DFT results

TiHfCSi (R3m), at 6 GPa by GGA-PBE -> density of states N(E) averaged over approximately E$_{F}$ ± 0.2 eV 0.379 states/eV per atom, ⟨v$_{F}$⟩ 5.022 10⁵ m/s
Li$_{2}$Pt (P6$_{3}$/mmc) by GGA-PBEsol -> density of states N(E) averaged over approximately E$_{F}$ ± 0.2 eV 0.151 states/eV per atom, elastic stiffness constant C$_{11}$ 118.0 GPa, elastic stiffness constant C$_{12}$ 55.86 GPa, elastic stiffness constant C$_{13}$ 17.69 GPa, elastic stiffness constant C$_{33}$ 127.3 GPa, elastic stiffness constant C$_{44}$ -0.83 GPa